Computed values

We ran r2SCAN+rVV10 on Hf3Zr3O10Se2 (space group Pc) and found that its volumetric mass density is 8.37 g/cm3 and its energy of cohesion is 7.42 eV atom⁻¹. When Ac3GeS2 (space group C2/c) is calculated with r2SCAN, the volumetric mass density is 7.33 g/cm3, the ΔE vs. competing phases is -10 meV per atom, the energy of cohesion is 5.31 eV atom⁻¹ and the N(E_F) is 0.29 per eV per atom. When CaAc2ZrTe6 (space group P21/c) is calculated with rev-vdW-DF2, the volumetric mass density is 6.53 g/cm3 and the ΔE vs. competing phases is 46 meV per atom. When ScMg2 (space group P-3m1) is calculated with r2SCAN, the volumetric mass density is 2.19 g/cm3, the ΔE vs. competing phases is 37 meV per atom and the N(E_F) is 0.69 per eV per atom. When Cs2Ba4Sc20Hf2Ge6N17 (space group I4/mmm) is calculated with r2SCAN, the volumetric mass density is 5.03 g/cm3, the energy of cohesion is 5.67 eV atom⁻¹ and the N(E_F) is 0.134 per eV per atom. As measured, Li3GaN2 (Ia-3) has a density of 3.35 g/cm³ (powder). We ran r2SCAN on lithium gallium nitride (space group Ia-3) and found that its volumetric mass density is 3.61 g/cm3, its ΔE vs. competing phases is -149 meV per atom and its energy of cohesion is 3.52 eV atom⁻¹. We ran r2SCAN on K3VO3(O2) (space group Cm) and found that its volumetric mass density is 2.72 g/cm3, its ΔE vs. competing phases is 77 meV per atom and its energy of cohesion is 4.42 eV atom⁻¹. We ran r2SCAN on Sm3Y2Pt2Pb (space group P-42m) and found that its volumetric mass density is 9.43 g/cm3, its ΔE vs. competing phases is 14 meV per atom and its N(E_F) is 0.91 per eV per atom.